Computed values

According to rev-vdW-DF2, magnesium chloride hydroxide (Mg(OH)Cl) [P6₃mc] has a volume of 12.8 Å³ per atom. At the DFT-r2SCAN level, TaTc2Si [Cmcm] shows a volume of 14.6 Å³ per atom. According to DFT-r2SCAN, Ir3Pt2Cu3 [P-6m2] has a volume of 13.7 Å³ per atom. At the DFT-r2SCAN level, Cs₂C₂O₅ [P2₁] shows a volume of 18.2 Å³ per atom. At the DFT-PBEsol level, ordered Na₀.₅Li₀.₅BaF₃ [Fm-3m] shows a volume of 13.4 Å³ per atom. According to DFT-PBE, Be₂C₃N₆H₃(NH₂) [P1] has a volume of 17.1 Å³ per atom. At the DFT-r2SCAN level, LiCuBe₄ intermetallic [F-43m] shows a volume of 9.1 Å³ per atom. According to DFT-r2SCAN, Ti₂Ni₂Be₁₅ intermetallic [R-3m] has a volume of 9.0 Å³ per atom. According to DFT-r2SCAN, Chevrel-phase TlMo₆Se₈ has a volume of 22.3 Å³ per atom. According to r²SCAN+U, rubidium cobalt oxide (Rb₂CoO₃) [Cmcm] has a volume of 16.6 Å³ per atom. According to r²SCAN+rVV10, CsAlGe3O8 [P42/m] has a volume of 10.9 Å³ per atom. At the r²SCAN+rVV10 level, rubidium thallium antimonide (Rb₂TlSb) [Fm-3m] shows a volume of 38.4 Å³ per atom. At the DFT (LDA) level, Be₃Al₂Si₅C₈ [P3m1] shows a volume of 9.4 Å³ per atom. According to r²SCAN+rVV10, neodymium lead antimonide (NdPb₅Sb₄) [R-3m] has a volume of 32.7 Å³ per atom. At the DFT-r2SCAN level, PmCd₄Zn₂ intermetallic [I4/mmm] shows a volume of 20.8 Å³ per atom. At the DFT-HSE06 level, calcium copper phosphide (CaCu₄P₂) [R-3m] shows a volume of 15.1 Å³ per atom.